{"compound": "ordered Mg₀.₄Hg₀.₆Te", "space_group": "I4̄m2", "method": "DFT (r2SCAN)", "softest optical mode frequency at q = 0 (negative if unstable) [cm-1]": 18.88}
{"compound": "Li₄Rb₂KCsTe₄", "space_group": "I4mm", "method": "r²SCAN+D4", "remark": "doubtful", "directional harmonic mean hole mass ⟨1/mh*⟩⁻¹ [mₑ]": 0.853}
{"compound": "D019 trititanium aluminide", "method": "TM", "calculated band gap [eV]": 0.0, "experimental value": "band gap = 0 eV (metallic, no gap)"}
{"compound": "ordered BaAs₁.₂₅P₁.₇₅", "space_group": "P1", "method": "DFT-PBEsol", "remark": "doubtful", "directional harmonic mean hole mass ⟨1/mh*⟩⁻¹ [mₑ]": 0.934}
{"compound": "Cd2Sn2P3Sb", "space_group": "C2", "method": "hybrid DFT (HSE06)", "volume [A^3/atom]": 28}
{"compound": "VMoGe4", "space_group": "Cmmm", "method": "hybrid DFT (HSE06)", "calculated band gap [eV]": 0.0}
{"compound": "potassium hexafluorotantalate (KTaF₆)", "space_group": "R3̄m", "method": "DFT-PBEsol", "average high-frequency dielectric constant": 2.122, "long-wavelength refractive index n∞ averaged over polarisation directions": 1.457, "linear birefringence (e-ray index minus o-ray index)": 0.014}
{"compound": "Ta2NiAl3", "space_group": "P63/mmc", "method": "r²SCAN+rVV10", "density of electronic states g(E) within roughly 0.4 eV on either side of the Fermi level [states/eV per atom]": 0.412}
{"compound": "Zr₃Hf₃As₃P₂N", "space_group": "Cm", "method": "DFT (r2SCAN)", "D_calc [g/cm^3]": 8.555, "average nearest-neighbor distance ⟨dNN⟩ [Å]": 2.480, "a [Å]": 6.288, "unit-cell edge length b [Å]": 10.89, "unit-cell parameter c [Å]": 6.636, "β angle of the conventional unit cell [degrees]": 108.5}
{"compound": "Ta₄AgPd₅ intermetallic", "space_group": "Cmmm", "method": "DFT (r2SCAN)", "softest optical mode frequency at q = 0 (negative if unstable) [cm-1]": 72.32}
{"compound": "ordered ScSb₀.₂P₀.₈", "space_group": "Immm", "method": "DFT (r2SCAN)", "volume [A^3/atom]": 20}
{"compound": "Ti₂NbIn intermetallic", "space_group": "Cmmm", "method": "TM", "density of electronic states g(E) within roughly 0.4 eV on either side of the Fermi level [states/eV per atom]": 1.078}